First-principles data

- a-Al2O3 with F coverage of 7.2 nm⁻², Si atom (in Cl2HSi; bonded to H and 2 Cl, and to O of the surface) of reacted SiHCl3 (split into Cl2HSi (on O) and Cl (on Al)), at a coverage of 0.90/nm²: r2SCAN+rVV10 (remark: one small patch, and a learned potential made the glass; the surface is metastable, as it has a lower form; other products may be lower) bond length Si-H 1.49 Å, shortest bond length Si-Cl 2.00 Å, longest bond length Si-Cl 2.01 Å, bond length Si-O (to the surface) 1.67 Å, height above the adsorbate-free surface's top heavy atom -0.7 Å